Computed values

r2SCAN-D4//PBE0-D3(BJ) gives the gas-phase reaction Al(N(CH3)2)2(hfac) → Al(N(CH3)2)(hfac) + N(CH3)2 (hfac: hexafluoroacetylacetonate) (remark: not checked against measurements) a 298 K enthalpy of reaction of 271.0 kJ mol⁻¹.
scalar-relativistic r2SCAN predicts that a free pair of neutral gallium and antimony atoms (minimum-energy electronic state among those found) has a HOMO energy at 2.2 Å of -5.15 eV and a HOMO energy at 2.4 Å of -4.86 eV.
transition-state theory with Eckart tunneling on r2SCAN-D4//ωB97X-D3(BJ) gives the protolysis reaction TiBr4(g) + (CH3)2NNH2(g) → Ti(CH3N(CH3)NH)Br3(g) + HBr(g) (remark: the same calculation in ωB97M-V missed its lab check on rates) a common logarithm of the high-pressure limiting rate coefficient in cm³ molecule⁻¹ s⁻¹ at 100 °C of -15.4, a common logarithm of the high-pressure limiting rate coefficient in cm³ molecule⁻¹ s⁻¹ at 200 °C of -15.4, a common logarithm of the high-pressure limiting rate coefficient in cm³ molecule⁻¹ s⁻¹ at 300 °C of -15.3 and a common logarithm of the high-pressure limiting rate coefficient in cm³ molecule⁻¹ s⁻¹ at 400 °C of -15.3.
r2SCAN+rVV10 predicts that an unsupported (010) nanosheet comprising 6 cationic layers of orthorhombic Pca21-HfO2 (polarization along c, HF adsorbed on both sides, 1 per side per 26 Å² surface cell) (remark: not checked against measurements; sensitive to the arrangement of H; the k-mesh can miss a band edge) has a mean electron affinity χ of the two faces, referenced to the bulk conduction band minimum of 3.29 eV.
r²SCAN predicts that a freestanding 0.62-nm-thick (111)-oriented thin film of Cu in Fm-3m (3 ML, T = 300 K, I ∥ [1-21]) (remark: not checked against measurements) has a conductance per unit width in the ballistic limit of 9.52 G₀/nm, a Sharvin conductance per unit cross section G_Sh/A of 1.19 ×10¹⁵ S/m², a ballistic G/A as a fraction of the bulk value of 1.06 and a σ/σ_bulk in the constant relaxation time approximation with τ = τ_bulk of 1.04.
ωB97M-V//ωB97X-D3(BJ) predicts that removal of one neutral fluorine atom from WH2F3⁺ in vacuum to leave WH2F2⁺ (remark: not checked against measurements) has a ΔE of dissociation at 0 K of 4.35 eV.
HSE06 + Boltzmann transport with a constant mean free path predicts that Ag4Sc in I4/m (r2SCAN lattice parameters and atomic positions) (remark: not checked against measurements) has an orbital magnetoresistance with the field perpendicular to the current (three-axis average, field × mean free path = 100 T nm) of 1.2 %, an orbital magnetoresistance with the field perpendicular to the current (three-axis average, field × mean free path = 1000 T nm) of 30 %, an ordinary (orbital) longitudinal magnetoresistance averaged over three axes at a field–mean-free-path product of 100 T nm of 0.71 % and an ordinary (orbital) longitudinal magnetoresistance averaged over three axes at a field–mean-free-path product of 1000 T nm of 16 %.
RPBE//rev-vdW-DF2 gives Si2H6* dissociation to 2 SiH3* on the Mo(110) surface covered with 2.9 (CH3)3CN per nm² (supercell area of 1.75 nm²) (remark: the path may rise further; any barrier to entering the layer is left out; only an estimate, as no saddle converged) a transition-state energy relative to the gas-phase reactant of 1.06 eV.
ωB97X-D3(BJ) predicts that the reactant complex of the gas-phase reaction Ru(chd)(CO)2 + HOSiH2OSiH2OH → RuH(OSiH2OSiH2OH)(chd)(CO)2 (singlet; second reactant: a molecular model of a pair of neighbouring silanols; surface modeled: silica; chd: 1,3-cyclohexadiene) has a length of the H–O bond that is cleaved in the reaction of 0.96 angstrom, a Mayer bond index of the H-O bond that the reaction cleaves of 0.92, a r(Ru–H) for the bond made in the reaction of 3.53 angstrom, a MBO(Ru–H) for the bond formed during the reaction of 0.00, a r(Ru–O) for the bond made in the reaction of 3.48 angstrom and a MBO(Ru–O) for the bond formed during the reaction of 0.00.
LAK on r2SCAN geometries predicts that an O atom (bonded to 2 Ga and 1 Zn; 2.94 Å from the defect) at an O vacancy (charge +2; the missing O was bonded to 2 In and 2 Ga; nearest metals Ga at 2.2 Å, In at 2.3 Å, In at 2.5 Å, Ga at 2.8 Å and Zn at 3.3 Å) in non-crystalline In–Ga–Zn oxide with [In]:[Ga]:[Zn] = 4:1:1 (remark: such values missed their lab check; a learned potential made the glass; includes a lasting rearrangement of the glass) has a ¹⁷O quadrupole coupling C_Q (eQV_zz/h) of 3.44 MHz.
r²SCAN predicts that a Ga atom (bonded to 4 O; 3.98 Å from the defect) at an O vacancy holding one H (charge +1; as H on metal; the missing O was bonded to 2 In and 1 Ga; nearest metals Ga at 1.9 Å, In at 2.1 Å, In at 2.7 Å, In at 3.5 Å and In at 3.6 Å) in amorphous InGaZnO4 (a-InGaZnO4) (remark: not checked against measurements; a learned potential made the glass; without the cell's charged background, about 0.2 eV higher per unit of positive charge; with the core hole its sign may differ) has a Ga 1s XPS binding energy shift (initial-state approximation) referenced to the mean of all Ga sites in the defect-free film of -0.12 eV and an initial-state chemical shift of the Ga 1s XPS binding energy from the same atom's defect-free value of 0.06 eV.
HSE06 on r2SCAN+rVV10 geometries predicts that layered hexagonal (held flat) GaN with Lu on 16.7% of the cation sites (clamped to the wurtzite phase's (0001) plane at +2% biaxial strain, one quasi-random Ga40Lu8N48 cell) (remark: not checked against measurements) has an energy relative to the wz film of 373.3 meV per formula unit.
transition-state theory on r2SCAN+rVV10 gives HfCl4 adsorbed on a full inhibitor layer of trimethoxy(propyl)silane (bound by Si(nPr)(OMe)3 → SiC5H13O2* + CH3O*; 1.3 per nm²) on bare TiSi2 (C54) (001) (at a gas pressure of 10 Pa, in a 1.57 nm² simulation cell) (remark: not checked against measurements; the slab has a lower form; with estimated vibrations) a log₁₀ of the equilibrium fractional surface coverage of the undissociated molecule at 250 °C, reactions excluded of -1.6.
r2SCAN+rVV10 gives the band of the bend of OH bonded to Si (mixed with the Si-O stretch of OH bonded to Si; motion of the slab's own bonds; the higher in wavenumber of 2 such; one mode per cell) at the reacting site before the step O-H* + SiPh(OMe)3 → O-SiPh(OMe)2* + MeOH on amorphous SiO2 surface with 4.1 OH groups per nm² (1.5 nm² surface cell) (remark: not checked against measurements; one small patch, and a learned potential made the glass; less sure, as it couples to atoms that were held) an infrared band strength per cell for out-of-plane polarisation of 79 km/mol.
r²SCAN gives a Ga atom (bonded to 4 O at 1.81 to 1.89 Å) in amorphous Ga-Zn-O with Ga:Zn = 5:1 (defect-free, melt-quenched sample 2) (remark: such values missed their lab check; a learned potential made the glass) a C_Q (e²qQ/h) of ⁷¹Ga of 30.4 MHz and an EFG asymmetry parameter η of 0.34.
HISS predicts that H interstitial near Si3N4 on both polar faces of GaN (5.4 Å into the GaN from interface 2, the N face, (000-1), of GaN against Si3N4, bonded to 1 Ga + 1 N at charge +1, bonded to 3 Ga at charge -1) (remark: one site in one model; one charge is only metastable; the H stays a proton, with its electrons on the stack's own atoms; the same calculation in HSE06 missed its lab check) has an ε(+1/0) − E_VBM, GaN of 4.08 eV.